When hexagonal Sc2Ni4P3 in P-62m is calculated with r2SCAN meta-GGA, the g(E_F) is 0.42 per eV per atom.
When trigonal Cs2LiNiI6 in P-3m1 is calculated with r2SCAN+U+rVV10, the g(E_F) is 0.36 per eV per atom.
When tetragonal Ta4Ru5Ga in P4/mmm is calculated with r2SCAN meta-GGA, the g(E_F) is 0.61 per eV per atom.
We ran r2SCAN meta-GGA on M23C6-type Mo2Cr21C6 and found that its g(E_F) is 0.65 per eV per atom.
When orthorhombic V3Ru7 in Immm is calculated with r2SCAN meta-GGA, the g(E_F) is 0.85 per eV per atom.
When orthorhombic Sc2Au4Al3 in Cmce is calculated with r2SCAN meta-GGA, the g(E_F) is 0.36 per eV per atom.
We ran r2SCAN meta-GGA on Hf4C2SbS in P-6m2 and found that its g(E_F) is 0.32 per eV per atom.
When tetragonal Mg2Rh2IrZn5 in P4/mbm is calculated with r2SCAN meta-GGA, the g(E_F) is 0.48 per eV per atom.
When orthorhombic Sr3Bi2O in Cmcm is calculated with r2SCAN+rVV10, the g(E_F) is 0.15 per eV per atom.
We ran r2SCAN meta-GGA on orthorhombic Ho3Ru4Si12 in Cmce and found that its g(E_F) is 0.20 per eV per atom.
We ran r2SCAN meta-GGA on orthorhombic Sc3AlC3 in Pmma and found that its g(E_F) is 0.26 per eV per atom.
We ran r2SCAN+rVV10 on monoclinic SnTeSe4 in P2/m and found that its g(E_F) is 0.044 per eV per atom.
When rhombohedral KPdF6 in R-3m is calculated with r2SCAN meta-GGA, the g(E_F) is 0.48 per eV per atom.
We ran r2SCAN meta-GGA on monoclinic Sm4Mg3Co2 in P2/m and found that its g(E_F) is 0.76 per eV per atom.
When Cr4Al13Ge4 in F-43m is calculated with r2SCAN meta-GGA, the g(E_F) is 0.19 per eV per atom.
When CaPd4ZnAl2 in R-3m is calculated with r2SCAN meta-GGA, the g(E_F) is 0.36 per eV per atom.
We ran r2SCAN meta-GGA on Mg2Rh5InB2 in P4/mbm and found that its g(E_F) is 0.27 per eV per atom.
When orthorhombic Sc6Ni2Pt in Immm is calculated with r2SCAN meta-GGA, the g(E_F) is 0.95 per eV per atom.
When Y2RuPt3Si4 in P-4m2 is calculated with r2SCAN meta-GGA, the g(E_F) is 0.28 per eV per atom.
We ran r2SCAN meta-GGA on Ca2NiAg in Amm2 and found that its g(E_F) is 0.43 per eV per atom.
When monoclinic ordered NiAs0.5P0.5 in P21/c is calculated with r2SCAN meta-GGA, the g(E_F) is 0.36 per eV per atom.
We ran r2SCAN meta-GGA on monoclinic Cu11Al9 in C2/m and found that its g(E_F) is 0.22 per eV per atom.
We ran r2SCAN meta-GGA on rhombohedral Sc3MgNi4 in R-3m and found that its g(E_F) is 0.63 per eV per atom.
We ran r2SCAN meta-GGA on tetragonal Nb2VAuN in P4/mmm and found that its g(E_F) is 0.83 per eV per atom.
We ran r2SCAN meta-GGA on orthorhombic Zr4BS3 in Cmmm and found that its g(E_F) is 0.38 per eV per atom.
When orthorhombic TiMnB3 in Cmcm is calculated with r2SCAN meta-GGA, the g(E_F) is 0.22 per eV per atom.
We ran r2SCAN+rVV10 on BaLa4S5 in C2/m and found that its g(E_F) is 0.49 per eV per atom.
When orthorhombic La2RuIn in Cmcm is calculated with r2SCAN meta-GGA, the g(E_F) is 0.96 per eV per atom.
When Ti2PdC in R3m is calculated with r2SCAN meta-GGA, the g(E_F) is 0.85 per eV per atom.
When tetragonal NiAu4Zn5 in P4/mmm is calculated with r2SCAN meta-GGA, the g(E_F) is 0.29 per eV per atom.
We ran r2SCAN meta-GGA on monoclinic Cr2NiRh6 in C2/m and found that its g(E_F) is 0.93 per eV per atom.
When hexagonal ordered ZrSb0.25As0.5P0.25 in P-6m2 is calculated with r2SCAN meta-GGA, the g(E_F) is 0.28 per eV per atom.